Simulation summary

With DFT-HSE06, we obtain for the H_i–As_C center in C (space group Fd-3m, No. 227) (most favourable atomic arrangement for each defect charge) (remark: the pair may not be bound) a hydrostatic strain-induced shift in formation energy for charge state q = +1 at ΔV/V = -1.5%, with EF at the valence band maximum of 701 meV, a hydrostatic strain-induced shift in formation energy for charge state q = +1 at ΔV/V = +1.5%, with EF at the valence band maximum of -684 meV, a formation energy shift for q = +1 at EF = EV under -2% in-plane biaxial strain on (001), energetically preferred orientation of 1638 meV, a formation energy shift for q = +1 at EF = EV under +2% in-plane biaxial strain on (001), energetically preferred orientation of -1414 meV, a ΔE_form (-1% strain, uniaxial stress ∥ [110], q = +1, EF at VBM, most stable orientation) of 359 meV and a ΔE_form (+1% strain, uniaxial stress ∥ [110], q = +1, EF at VBM, most stable orientation) of -470 meV. Calculations on As on Si's site next to O on C's site in 4H-SiC (space group P63mc) (in its lowest form at each charge) with DFT-HSE06 (remark: not checked against measurements) yield a hydrostatic strain-induced shift in formation energy for charge state q = +1 at ΔV/V = -1.5%, with EF at the valence band maximum of 85 meV, a hydrostatic strain-induced shift in formation energy for charge state q = +1 at ΔV/V = +1.5%, with EF at the valence band maximum of -83 meV, an E_form(ε_biax = -2%) − E_form(ε_biax = 0), (001) plane, q = +1, EF = EV of 360 meV, an E_form(ε_biax = +2%) − E_form(ε_biax = 0), (001) plane, q = +1, EF = EV of -244 meV, a ΔE_form (-1% strain, uniaxial stress ∥ [100], q = +1, EF at VBM, most stable orientation) of 27 meV and a ΔE_form (+1% strain, uniaxial stress ∥ [100], q = +1, EF at VBM, most stable orientation) of -84 meV. With DFT-HSE06, we obtain for the F_i–C_Si center in Si-I (most favourable atomic arrangement for each defect charge) a hydrostatic strain-induced shift in formation energy for charge state q = -1 at ΔV/V = -1.5%, with EF at the valence band maximum of -174 meV, a hydrostatic strain-induced shift in formation energy for charge state q = -1 at ΔV/V = +1.5%, with EF at the valence band maximum of 166 meV, a formation energy shift for q = -1 at EF = EV under -2% in-plane biaxial strain on (001), energetically preferred orientation of -388 meV, a formation energy shift for q = -1 at EF = EV under +2% in-plane biaxial strain on (001), energetically preferred orientation of 108 meV, a ΔE_form (-1% strain, uniaxial stress ∥ [110], q = -1, EF at VBM, most stable orientation) of -148 meV and a ΔE_form (+1% strain, uniaxial stress ∥ [110], q = -1, EF at VBM, most stable orientation) of 18 meV. Calculations on the Ti_Al–Li_Al center in wurtzite AlN (space group P6_3mc, No. 186) (most favourable atomic arrangement for each defect charge) with DFT-HSE06 (remark: not checked against measurements) yield a hydrostatic strain-induced shift in formation energy for charge state q = -1 at ΔV/V = -1.5%, with EF at the valence band maximum of 97 meV, a hydrostatic strain-induced shift in formation energy for charge state q = -1 at ΔV/V = +1.5%, with EF at the valence band maximum of -104 meV, an E_form(ε_biax = -2%) − E_form(ε_biax = 0), (001) plane, q = -1, EF = EV of 487 meV, an E_form(ε_biax = +2%) − E_form(ε_biax = 0), (001) plane, q = -1, EF = EV of -572 meV, a ΔE_form (-1% strain, uniaxial stress ∥ [100], q = -1, EF at VBM, most stable orientation) of 89 meV and a ΔE_form (+1% strain, uniaxial stress ∥ [100], q = -1, EF at VBM, most stable orientation) of -113 meV. Calculations on Cu on Hf's site in monoclinic HfO2 (space group P21/c) (in its lowest form at each charge) with DFT-HSE06 (remark: the supercell may bias an open shell's anisotropy; not checked against measurements) yield a hydrostatic strain-induced shift in formation energy for charge state q = -2 at ΔV/V = -1.5%, with EF at the valence band maximum of 63 meV, a hydrostatic strain-induced shift in formation energy for charge state q = -2 at ΔV/V = +1.5%, with EF at the valence band maximum of -54 meV, an E_form(ε_biax = -2%) − E_form(ε_biax = 0), (001) plane, q = -2, EF = EV of 299 meV, an E_form(ε_biax = +2%) − E_form(ε_biax = 0), (001) plane, q = -2, EF = EV of -216 meV, a strain-induced shift in formation energy for charge state q = -2 with EF at the valence band maximum, uniaxial stress along [100], ε = -1% of 68 meV and a strain-induced shift in formation energy for charge state q = -2 with EF at the valence band maximum, uniaxial stress along [100], ε = +1% of -75 meV. With DFT-HSE06, we obtain for the O_i–H_i center in HfZrO4 (space group Pc, No. 7) (ordered alloy, ground-state structure in each charge state) (remark: not checked against measurements) a hydrostatic strain-induced shift in formation energy for charge state q = -1 at ΔV/V = -1.5%, with EF at the valence band maximum of 190 meV, a hydrostatic strain-induced shift in formation energy for charge state q = -1 at ΔV/V = +1.5%, with EF at the valence band maximum of -188 meV, an E_form(ε_biax = -2%) − E_form(ε_biax = 0), (001) plane, q = -1, EF = EV of 146 meV, an E_form(ε_biax = +2%) − E_form(ε_biax = 0), (001) plane, q = -1, EF = EV of -228 meV, a strain-induced shift in formation energy for charge state q = -1 with EF at the valence band maximum, uniaxial stress along [100], ε = -1% of 23 meV and a strain-induced shift in formation energy for charge state q = -1 with EF at the valence band maximum, uniaxial stress along [100], ε = +1% of -36 meV. Calculations on N_Ga in α-GaN (most favourable atomic arrangement for each defect charge) with DFT-HSE06 (remark: not checked against measurements) yield a ΔE^f (q = 0, hydrostatic, ΔV/V0 = -1.5%) of -122 meV, a ΔE^f (q = 0, hydrostatic, ΔV/V0 = +1.5%) of 111 meV, a ΔE_form (-2% biaxial strain, (001) plane, q = 0) of -757 meV, a ΔE_form (+2% biaxial strain, (001) plane, q = 0) of 604 meV, an E_form(ε = -1%) − E_form(ε = 0), uniaxial σ ∥ [100], q = 0, lowest-energy orientation of -120 meV and an E_form(ε = +1%) − E_form(ε = 0), uniaxial σ ∥ [100], q = 0, lowest-energy orientation of 112 meV. Calculations on the Li_Zn–F_O center in InGaZnO4 (space group P2/m, No. 10) (cation-ordered structure, lowest-energy configuration for each charge state) with DFT-HSE06 (remark: the supercell may bias an open shell's anisotropy; not checked against measurements) yield a hydrostatic strain-induced shift in formation energy for charge state q = +1 at ΔV/V = -1.5%, with EF at the valence band maximum of 25 meV, a hydrostatic strain-induced shift in formation energy for charge state q = +1 at ΔV/V = +1.5%, with EF at the valence band maximum of -37 meV, an E_form(ε_biax = +2%) − E_form(ε_biax = 0), (001) plane, q = +1, EF = EV of -30 meV, a strain-induced shift in formation energy for charge state q = +1 with EF at the valence band maximum, uniaxial stress along [100], ε = -1% of 9 meV and a strain-induced shift in formation energy for charge state q = +1 with EF at the valence band maximum, uniaxial stress along [100], ε = +1% of -11 meV. With DFT-HSE06, we obtain for the V_N–Al_Si center in beta-Si3N4 (space group P6_3/m, No. 176) (most favourable atomic arrangement for each defect charge) (remark: not checked against measurements) a hydrostatic strain-induced shift in formation energy for charge state q = +2 at ΔV/V = -1.5%, with EF at the valence band maximum of 225 meV, a hydrostatic strain-induced shift in formation energy for charge state q = +2 at ΔV/V = +1.5%, with EF at the valence band maximum of -236 meV, an E_form(ε_biax = -2%) − E_form(ε_biax = 0), (001) plane, q = +2, EF = EV of 543 meV, an E_form(ε_biax = +2%) − E_form(ε_biax = 0), (001) plane, q = +2, EF = EV of -780 meV, a ΔE_form (-1% strain, uniaxial stress ∥ [100], q = +2, EF at VBM, most stable orientation) of 60 meV and a ΔE_form (+1% strain, uniaxial stress ∥ [100], q = +2, EF at VBM, most stable orientation) of -140 meV. With DFT-HSE06, we obtain for interstitial O in MgO (space group Fm-3m) (in its lowest form at each charge) (remark: not checked against measurements) a ΔE^f (q = 0, hydrostatic, ΔV/V0 = -1.5%) of 219 meV, a ΔE^f (q = 0, hydrostatic, ΔV/V0 = +1.5%) of -211 meV, a formation energy relative to the unstrained crystal at -2% biaxial strain in the (001) plane, most stable orientation, defect charge 0 of 388 meV, a formation energy relative to the unstrained crystal at +2% biaxial strain in the (001) plane, most stable orientation, defect charge 0 of -383 meV, an E_form(ε = -1%) − E_form(ε = 0), uniaxial σ ∥ [110], q = 0, lowest-energy orientation of 56 meV and an E_form(ε = +1%) − E_form(ε = 0), uniaxial σ ∥ [110], q = 0, lowest-energy orientation of -128 meV. Calculations on the Mg_Ga–C_O center in monoclinic Ga2O3 (most favourable atomic arrangement for each defect charge) with DFT-HSE06 (remark: the supercell may bias an open shell's anisotropy; not checked against measurements) yield a ΔE^f (q = 0, hydrostatic, ΔV/V0 = -1.5%) of 102 meV, a ΔE^f (q = 0, hydrostatic, ΔV/V0 = +1.5%) of -108 meV, a ΔE_form (-2% biaxial strain, (001) plane, q = 0) of 113 meV, a ΔE_form (+2% biaxial strain, (001) plane, q = 0) of -132 meV, a formation energy relative to the unstrained crystal at -1% strain under [100] uniaxial stress, defect charge 0 of -28 meV and a formation energy relative to the unstrained crystal at +1% strain under [100] uniaxial stress, defect charge 0 of 32 meV. Calculations on Zn_Al in corundum (Al2O3) (most favourable atomic arrangement for each defect charge) with DFT-HSE06 (remark: the supercell may bias an open shell's anisotropy; not checked against measurements) yield a hydrostatic strain-induced shift in formation energy for charge state q = +1 at ΔV/V = -1.5%, with EF at the valence band maximum of 109 meV, a hydrostatic strain-induced shift in formation energy for charge state q = +1 at ΔV/V = +1.5%, with EF at the valence band maximum of -111 meV, an E_form(ε_biax = -2%) − E_form(ε_biax = 0), (001) plane, q = +1, EF = EV of 268 meV and a ΔE_form (-1% strain, uniaxial stress ∥ [100], q = +1, EF at VBM, most stable orientation) of 50 meV. Calculations on V_O in rhombohedral LaAlO3 (space group R-3c, No. 167) (most favourable atomic arrangement for each defect charge) with DFT-HSE06 (remark: rough, as the host's stress is far from linear; not checked against measurements) yield a ΔE^f (q = 0, hydrostatic, ΔV/V0 = -1.5%) of -27 meV, a ΔE^f (q = 0, hydrostatic, ΔV/V0 = +1.5%) of 19 meV, a ΔE_form (+2% biaxial strain, (001) plane, q = 0) of 30 meV, an E_form(ε = -1%) − E_form(ε = 0), uniaxial σ ∥ [100], q = 0, lowest-energy orientation of -22 meV and an E_form(ε = +1%) − E_form(ε = 0), uniaxial σ ∥ [100], q = 0, lowest-energy orientation of -11 meV. Calculations on the H_i–N_O center in monoclinic ZrO2 (space group P2_1/c, No. 14) (most favourable atomic arrangement for each defect charge) with DFT-HSE06 (remark: not checked against measurements) yield a ΔE^f (q = 0, hydrostatic, ΔV/V0 = -1.5%) of 18 meV, a ΔE^f (q = 0, hydrostatic, ΔV/V0 = +1.5%) of -32 meV, a ΔE_form (-2% biaxial strain, (001) plane, q = 0) of 213 meV, a ΔE_form (+2% biaxial strain, (001) plane, q = 0) of -162 meV, a formation energy relative to the unstrained crystal at -1% strain under [100] uniaxial stress, defect charge 0 of 5 meV and a formation energy relative to the unstrained crystal at +1% strain under [100] uniaxial stress, defect charge 0 of -9 meV. With DFT-HSE06, we obtain for the N_O–F_O center in tetragonal GeO2 (most favourable atomic arrangement for each defect charge) (remark: not checked against measurements) a ΔE^f (q = 0, hydrostatic, ΔV/V0 = -1.5%) of 84 meV, a ΔE^f (q = 0, hydrostatic, ΔV/V0 = +1.5%) of -84 meV, a ΔE_form (-2% biaxial strain, (001) plane, q = 0) of 137 meV, a ΔE_form (+2% biaxial strain, (001) plane, q = 0) of -156 meV, a formation energy relative to the unstrained crystal at -1% strain under [100] uniaxial stress, defect charge 0 of 19 meV and a formation energy relative to the unstrained crystal at +1% strain under [100] uniaxial stress, defect charge 0 of -21 meV. With DFT-PBEsol, we obtain for Sn on Ni's site in MnP-type NiSi (space group Pnma) (remark: not checked against measurements) a ΔE^f (hydrostatic, ΔV/V0 = -1.5%) of 272 meV, a ΔE^f (hydrostatic, ΔV/V0 = +1.5%) of -264 meV, a ΔEf at -2% biaxial strain in the (001) plane of 493 meV, a ΔEf at +2% biaxial strain in the (001) plane of -510 meV, a ΔE^f (σ ∥ [100], ε = -1%) of 40 meV and a ΔE^f (σ ∥ [100], ε = +1%) of -41 meV. With DFT-HSE06, we obtain for O_i in hexagonal La2O3 (space group P-3m1, No. 164) (most favourable atomic arrangement for each defect charge) (remark: not checked against measurements) a hydrostatic strain-induced shift in formation energy for charge state q = -2 at ΔV/V = -1.5%, with EF at the valence band maximum of 113 meV, a hydrostatic strain-induced shift in formation energy for charge state q = -2 at ΔV/V = +1.5%, with EF at the valence band maximum of -122 meV, an E_form(ε_biax = -2%) − E_form(ε_biax = 0), (001) plane, q = -2, EF = EV of 258 meV, an E_form(ε_biax = +2%) − E_form(ε_biax = 0), (001) plane, q = -2, EF = EV of -460 meV, a ΔE_form (-1% strain, uniaxial stress ∥ [100], q = -2, EF at VBM, most stable orientation) of -40 meV and a ΔE_form (+1% strain, uniaxial stress ∥ [100], q = -2, EF at VBM, most stable orientation) of -59 meV. With DFT-HSE06, we obtain for V_Ga in zinc-blende GaAs (space group F-43m, No. 216) (most favourable atomic arrangement for each defect charge) a hydrostatic strain-induced shift in formation energy for charge state q = -3 at ΔV/V = -1.5%, with EF at the valence band maximum of -102 meV, a hydrostatic strain-induced shift in formation energy for charge state q = -3 at ΔV/V = +1.5%, with EF at the valence band maximum of 83 meV, a formation energy shift for q = -3 at EF = EV under -2% in-plane biaxial strain on (001), energetically preferred orientation of -428 meV, a formation energy shift for q = -3 at EF = EV under +2% in-plane biaxial strain on (001), energetically preferred orientation of -318 meV, a ΔE_form (-1% strain, uniaxial stress ∥ [110], q = -3, EF at VBM, most stable orientation) of -217 meV and a ΔE_form (+1% strain, uniaxial stress ∥ [110], q = -3, EF at VBM, most stable orientation) of -73 meV.